Calculated properties

r2SCAN meta-GGA predicts that NaGdCuI5 [P-1, triclinic] has a maximum local magnetic moment of 7.00 Bohr magnetons, a volume magnetization μ_0M of 0.26 T and an energetic preference for ferromagnetism over the lowest-lying alternative ordering of 0.0 meV per magnetic atom.
r²SCANh predicts that ScVCl2F4 [P1, triclinic] has a maximum local magnetic moment of 1.53 Bohr magnetons, a volume magnetization μ_0M of 0.18 T and an energetic preference for ferromagnetism over the lowest-lying alternative ordering of 0.0 meV per magnetic atom.
r2SCAN meta-GGA gives AgBi3S5 [C2/m, monoclinic] a calculated density of 6.60 g/cm³, an energy above the convex hull of competing phases of -3 meV per atom and an E_coh of 3.10 eV atom⁻¹. Experiment gives it a density of 6.8 g/cm³ (pycnometer).
r2SCAN meta-GGA gives CoCr5S8 [I-4m2, tetragonal] a formation energy of -0.96 eV atom⁻¹.